DFT results

BeCd2HgTe4 (space group Pmm2); LDA; V/N 30 Å^3/atom
Ba2SrSn3O9 (space group P-3m1), lattice parameters set to Ba2SrTi3O9 values; PBE; average electron effective mass 0.21 m0
Ni3Ag4 (space group I4/mmm); MACE-MPA-0 (machine-learned potential); V/N 15 Å^3/atom
Al3As2Sb (space group P3m1), (0001)-plane biaxial strain: -0.5%; r2SCAN+D3(BJ); harmonic mean of the directional hole effective masses 0.302 m0; energy difference ΔE with respect to the unstrained lattice 0.639 meV/atom; half-trace of the in-plane stress tensor (compression negative) -0.805 GPa
YGa4N5 (space group C2/m); PBEsol; average electron effective mass 0.15 m0
LiCo2S2O2 (space group Cm), +2.4% biaxial strain in the (001) plane; LAK (remark: doubtful); density of states within about 0.4 eV of the Fermi energy 0.478 states/eV per atom
SnGe4SiN8 (space group Pm), -2.4% uniaxial deformation along [100], cell otherwise fixed; PBEsol (remark: doubtful); energy difference ΔE with respect to the unstrained lattice 5.120 meV/atom
Li2TaNbO6 (space group R3); r2SCAN; calculated lowest direct band-gap energy E_dir 3.970 eV